## 5-layer stack of MoS2 in AbA BcB CaC BcB CbC stacking, stacking listed bottom to top, anions in uppercase
rev-vdW-DF2 with spin-orbit coupling results
remark: not checked against measurements
CBM energy at 0.53 of the distance from Γ to K, referenced to the top-surface vacuum level: -4.587 eV
fraction of the CBM state localized on layer 1 from the bottom: 17 %
fraction of the CBM state localized on layer 2 from the bottom: 26 %
fraction of the CBM state localized on layer 3 from the bottom: 22 %
fraction of the CBM state localized on layer 4 from the bottom: 26 %
fraction of the CBM state localized on layer 5 from the bottom: 10 %